Calculated properties

We ran MS-PBEl on PtPdV6SiGe3 in #6 and found that its DOS within ~0.4 eV of EF is 0.679 states/eV per atom.

When Mg3NiAu2 in #123 is calculated with DFT-PBEsol, the DOS within ~0.4 eV of EF is 0.375 states/eV per atom.

We ran DFT (LDA) on BaMgAl2Si in #44 and found that its DOS within ~0.4 eV of EF is 0.349 states/eV per atom.

We ran DFT-r2SCAN on a neutral Mo monovacancy (site 2 of 2) in Mo3VSe8 in #187 (36-atom cell) and found that its DOS within ~0.4 eV of EF is 0.304 states/eV per atom, its spin polarisation near the Fermi level is 1.96 % and its max. atomic spin moment ms is 1.120 μB.

We ran r2SCAN+D3(BJ) on Sr2HfAlO6 in #225 and found that its DOS within ~0.4 eV of EF is 0.503 states/eV per atom.

When a neutral Ba interstitial in Ba3Fe2O5Te in #123 (33-atom cell) is calculated with DFT-r2SCAN (remark: not the ground state), the DOS within ~0.4 eV of EF is 0.178 states/eV per atom, the spin polarisation near the Fermi level is -41.98 %, the net spin magnetic moment per cell is 27.75 μB and the max. atomic spin moment ms is 3.850 μB.

We ran MS-B86bl on Sb substituting for Cr in Cr2Ir in Fd-3m (1 in 16) and found that its DOS within ~0.4 eV of EF is 0.803 states/eV per atom.

We ran DFT-PBEsol on Ga substituting for Sn in Ag3SnSe3 in R-3 (1 in 4) and found that its DOS within ~0.4 eV of EF is 0.281 states/eV per atom.

We ran DFT-r2SCAN on D024 TiNi3 and found that its DOS within ~0.4 eV of EF is 0.270 states/eV per atom.

When Sn-site vanadium (6-fold site) in Pt2Sn3 in #194 (5.56% V) is calculated with DFT-HSE06, the DOS within ~0.4 eV of EF is 0.274 states/eV per atom, the spin polarisation near the Fermi level is 4.63 %, the net spin magnetic moment per cell is 2.8 μB and the max. atomic spin moment ms is 2.742 μB.

When Ga-site Sn (4-fold site) in Ba6Ga5N in #167 (1 in 10) is calculated with r2SCAN+SOC (remark: doubtful: the average over energy may be far from the value at the Fermi level itself, and can even change the other way), the DOS within ~0.4 eV of EF is 0.447 states/eV per atom.

We ran DFT-HSE06 on Hf6VSb2 in #157 and found that its DOS within ~0.4 eV of EF is 0.576 states/eV per atom.